HSE06 hybrid DFT run on V₅Al₂ (C2/m, #12), (001) face, 19.9 Å thick (remark: doubtful: it includes the strain energy of another functional's geometry) finished: surface energy = 2.6 J/m²
optPBE-vdW run on YScCS (P63mc), (11-20) surface, 8.9 Å film (remark: doubtful: it includes the strain energy of another functional's geometry) finished: surface energy = 1.7 J/m²
DFT (PBEsol) run on YIrGa (Pnma, #62), (001) face, 7.7 Å thick finished: surface energy = 1.6 J/m²
DFT (PBEsol) run on InSb₂Se (P1̄, #2), (010) face, 20.9 Å thick finished: surface energy = 0.1 J/m²
r2SCAN meta-GGA run on Fe₂Al (I4₁/amd, #141), (001) face, 11.2 Å thick finished: surface energy = 1.8 J/m²
r2SCAN meta-GGA run on TaReSi (P6̄2m, #189), (101̄0) face, 5.9 Å thick finished: surface energy = 2.8 J/m²
DFT (PBEsol) run on RhAg₂F₈ (C2/m, #12), (001) face, 8.7 Å thick finished: surface energy = 0.1 J/m²
DFT (PBEsol) run on K₂CaSn₂S₄ (C2/m, #12), (100) face, 13.0 Å thick finished: surface energy = 0.3 J/m²
DFT-LDA run on KAsF₆ (potassium hexafluoroarsenate) (C2/m, #12), (001) face, 4.2 Å thick (remark: doubtful: it includes the strain energy of another functional's geometry) finished: surface energy = 0.1 J/m²
DFT (PBEsol) run on fergusonite lanthanum niobate (C2/c, #15), (110) face, 14.6 Å thick finished: surface energy = 1.0 J/m²
DFT-LDA run on RhCo (I4₁/amd, #141), (110) face, 9.0 Å thick (remark: doubtful: it includes the strain energy of another functional's geometry) finished: surface energy = 2.8 J/m²
r2SCAN meta-GGA run on V₄InC₂As (P6̄m2, #187), (112̄0) face, 6.0 Å thick finished: surface energy = 2.3 J/m²
PET-OMat-S+D3(BJ) (machine-learned potential) run on SrGaAlSe4 (P4/nbm), (101) surface, 7.2 Å film finished: surface energy = 0.7 J/m²
MACE-MPA-0 (machine-learned potential) run on Hf₂TiAl₃ (P6₃/mmc, #194), (101̄0) face, 13.9 Å thick finished: surface energy = 1.6 J/m²
r2SCAN meta-GGA run on AuCu5 (P-62m), (10-10) surface, 3.9 Å film finished: surface energy = 1.6 J/m²
DFT-LDA run on Al₅P₂As₃ (C2, #5), (100) face, 17.7 Å thick (remark: doubtful: it includes the strain energy of another functional's geometry) finished: surface energy = 1.6 J/m²